{"formula": "Ir ad-cluster of 3 atoms on Si(111) with full H termination, one H to each top Si atom", "case": "minimum-energy geometry found, adsorbate–surface reaction allowed", "xc": "rev-vdW-DF2", "remark": "the same calculation in r2SCAN+rVV10 missed its lab check; it reacts with the surface, and a lower structure may well be missing", "energy gain per atom on clustering of isolated adatoms (positive if clustering is favorable) [eV]": 1.48, "formation energy per atom relative to the bulk metal [eV]": 0.88, "energy released per atom on forming the adsorbed cluster from free gas-phase atoms (positive if exothermic) [eV]": 6.82}
{"formula": "supported Au_6 cluster on bare GaN(10-10)", "case": "putative global minimum, unreacted with the surface", "xc": "HSE06+D3(BJ)//r2SCAN+rVV10", "remark": "the same calculation in r2SCAN+rVV10 missed its lab check; a larger cell may hold a lower, longer shape", "energy gain per atom on clustering of isolated adatoms (positive if clustering is favorable) [eV]": 0.84, "energy released per atom on forming the adsorbed cluster from free gas-phase atoms (positive if exothermic) [eV]": 2.84, "reaction energy for dissociation into adsorbed fragments of 4 and 2 atoms [eV]": 0.73}
{"formula": "Cu(111)-supported Mo6 cluster", "case": "putative global minimum, unreacted with the surface", "xc": "DFT-PBEsol", "remark": "the same calculation in r2SCAN+rVV10 missed its lab check; a larger cell may hold a lower, longer shape; rests on an intact structure that is metastable against reacting with the surface", "energy gain per atom on clustering of isolated adatoms (positive if clustering is favorable) [eV]": 2.40, "reaction energy for cluster(N) → cluster(N−1) + isolated adatom, all adsorbed [eV]": 3.39, "formation energy per atom relative to the bulk metal [eV]": 1.85, "energy released per atom on forming the adsorbed cluster from free gas-phase atoms (positive if exothermic) [eV]": 5.27, "reaction energy for dissociation into adsorbed fragments of 4 and 2 atoms [eV]": 2.14, "reaction energy for dissociation into adsorbed fragments of 3 and 3 atoms [eV]": 2.02}
{"formula": "Ir4 cluster adsorbed on clean alpha-Al2O3(0001)", "case": "putative global minimum, unreacted with the surface", "xc": "r2SCAN+rVV10", "remark": "this method missed its lab check; the flat form isn't level", "energy gain per atom on clustering of isolated adatoms (positive if clustering is favorable) [eV]": 2.39, "reaction energy for cluster(N) → cluster(N−1) + isolated adatom, all adsorbed [eV]": 3.44, "formation energy per atom relative to the bulk metal [eV]": 2.98, "energy released per atom on forming the adsorbed cluster from free gas-phase atoms (positive if exothermic) [eV]": 4.60, "reaction energy for dissociation into adsorbed fragments of 2 and 2 atoms [eV]": 3.23}